Simulation summary

DFT-r2SCAN predicts that tetragonal ZnIrY2C (P4/mmm) has a volume-specific absorption cross-section σ_abs/V of a small sphere in H₂O (400–700 nm) of 16 μm²/μm³ and a volume-specific absorption cross-section σ_abs/V of a small sphere in H₂O (700–1350 nm) of 7.6 μm²/μm³.

r2SCAN shifted to the HSE06 gap gives Sr2NpPuO6 (P21/c) a RI (long-wavelength limit) of 2.09, a high-frequency dielectric constant of 4.38, a 589 nm refractive index of 2.25, a Δn(λ → ∞) of 0.062, a 589 nm birefringence of 0.101 and an energy at which direct absorption first reaches 1 per micrometre of 2.55 eV.

r2SCAN+rVV10 gives monoclinic PbTl2GeCl6 (C2/m) a thallium electric field gradient (V_zz) of -5.13 ×10²¹ V/m², a thallium electric field gradient (EFG) asymmetry parameter of 0.27, a lead electric field gradient (V_zz) of 5.76 ×10²¹ V/m², a lead electric field gradient (EFG) asymmetry parameter of 0.82, a germanium electric field gradient (V_zz) of 0.72 ×10²¹ V/m² and a germanium electric field gradient (EFG) asymmetry parameter of 0.78.

DFT-r2SCAN gives tetragonal Au2Sc3 (P4/mbm) an unscreened Drude plasma frequency ħω_p of 2.18 eV, a lowest bare plasma energy over all polarisations of 1.85 eV, a lowest-energy plasmon of 11.93 eV, a LSPR quality factor −ε′/ε″ (λ = 633 nm) of 0.59, an α_s (opaque sample) of 42 % and a daylight transmittance of a 10 nm film of 39 %.